First-principles data

1. gas-phase dissociation Ta(O)Me → TaO + CH3: B2GP-PLYP-D3(BJ)//ωB97X-D3(BJ) (remark: not checked against measurements) bond strength (BDE, 0 K) 2.55 eV
2. gas-phase dissociation RuCpH(CO)2 → RuCpH(CO) + CO: ωB97M-V//ωB97X-D3(BJ) (remark: not checked against measurements; far from the other functionals) bond strength (BDE, 0 K) 2.30 eV
3. CFBr → CF + Br (gas phase): B2GP-PLYP-D3(BJ)//ωB97X-D3(BJ) (remark: not checked against measurements) bond strength (BDE, 0 K) 2.57 eV
4. GeBr2 → GeBr + Br (gas phase): CCSD(T)//ωB97X-D3(BJ) (remark: not checked against measurements) bond strength (BDE, 0 K) 3.36 eV